UWO4F4, sheet by PBEsol (remark: doubtful: the cell and its end members may not have kept one structure) -> enthalpy of mixing from the two-dimensional end members UO2F2 and WO2F2 of the same structure type 7.450 meV atom⁻¹